Simulation summary

Formula  Symmetry  Case  Theory  Remark  E_surf [J/m²]
lead palladium fluoride (PbPdF4)  I4/mcm, #140  (001) slab  r2SCAN meta-GGA  may be polar  1.3
Ba-Cu-In compound Ba8CuIn2  C2/m, #12  (010) slab  r2SCAN+rVV10  -  0.5
MgCdS2  P-4m2  (100) surface  r2SCAN meta-GGA  -  0.6
(100) K6Si10O23 surface  Amm2, #38  -  r2SCAN meta-GGA  -  1.1
W5N6  P63/mcm  (10-13) surface  r2SCAN+rVV10  -  3.2
lithium tetrafluoronickelate(II)  Imma, #74  (110) slab  r2SCAN+U  -  0.6
Au2HgIn2Sn  P-4m2  (100) surface  r2SCAN meta-GGA  -  0.6
cadmium zinc sulfide (CdZn2S3)  Cc, #9  (33-1) slab  r2SCAN meta-GGA  -  0.5
aluminum zirconium nitride (AlZr3N2)  P63/mmc, #194  (10-10) slab  r2SCAN meta-GGA  -  1.6
calcium lanthanum silver fluoride (CaLaAgF6)  P3, #143  (10-11) slab  r2SCAN meta-GGA  -  0.6
tungsten manganese boride (WMn2B4)  Immm, #71  (112) slab  r2SCAN meta-GGA  -  1.9
CaCu6In6  Immm  (110) surface  r2SCAN meta-GGA  -  0.9